Computed values

At the HSE06 level, the complex formed by a niobium-for-zirconium substitution and a missing oxygen atom in monoclinic zirconia (charge -2, spin 1/2, on the O site with 4 Zr at a mean 2.21 Å, about C1 symmetry, nucleus: Zr with 6 O at 2.11 to 2.24 Å, 3.12 Å from the atom with the most spin) (remark: hardly checked against measurements for such a metal; the isotropic part is numerically unsure by about 3 MHz; the isotropic part lacks core polarization) shows a principal ⁹¹Zr hyperfine value (smallest in size) of -5.39 MHz, a principal ⁹¹Zr hyperfine value (middle in size) of -15.1 MHz and a principal ⁹¹Zr hyperfine value (largest in size) of -18.0 MHz.

According to HSE06, Al on Hf's site next to La on Zr's site in HfZrO4 (space group Pc) (polar orthorhombic phase, Hf and Zr in alternate (001) planes, charge -1, spin 1/2, about C1 symmetry, nucleus: Zr with 7 O at 2.06 to 2.28 Å, 2.14 Å from the atom with the most spin) (remark: this charge is never the stable one; the isotropic part is numerically unsure by about 3 MHz; the isotropic part lacks core polarization) has a principal ⁹¹Zr hyperfine value (smallest in size) of 13.7 MHz, a principal ⁹¹Zr hyperfine value (middle in size) of 14.6 MHz and a principal ⁹¹Zr hyperfine value (largest in size) of 14.8 MHz.